Calculated properties

ordered Ga0.75Al0.25P (space group P-43m, No. 215), Ge_{P}, alloy with ordered site occupancies | HSE06 | distance from the Ge atom to its nearest neighbour, Ga (charge +1): 2.43 Å | displacement of the Ge atom from the lattice site (charge +1): 0.08 Å | distance from the Ge atom to its nearest neighbour, Ga (charge 0): 2.40 Å | displacement of the Ge atom from the lattice site (charge 0): 0.10 Å